DFT results

We ran r2SCAN on tetragonal Ba6Ga2O8(O2) (I4/m) and found that its calculated density is 5.80 g/cm³, its formation energy ΔE_cp relative to the most competing phases is 28 meV atom⁻¹ and its cohesive energy of the solid is 5.12 eV atom⁻¹.
We ran r2SCAN on the (0001) surface plane of Hf2SnC MAX phase and found that its specific surface energy is 1.91 J/m².
We ran DD-RSH-CAM with spin-orbit coupling on tetragonal AgCu2TaSe4 (P-42m) and found that its calculated bandgap difference (lowest direct − fundamental, DD-RSH-CAM) is 0.64 eV.
When orthorhombic Al2Se2S (Imm2) is calculated with derived from HSE06, and from the study of self-trapping (r2SCAN, with the carrier's self-interaction removed), with any spin-orbit correction, the calculated conduction band minimum relative to the small hole polaron level, with any spin-orbit correction to E_g is 2.37 eV.